Calculated properties

Compound; Case; Method; Remark; Bader charge of the H atom [e]
interstitial H in a heterostructure of monoclinic HfO2(010) between TiN(001) electrodes carrying 7.5 extra O per square nanometre; 3.9 Å inside the electrode from interface 2, 9.4×10¹³ per cm²; HSE06; "one site in one model; only metastable here"; 0.22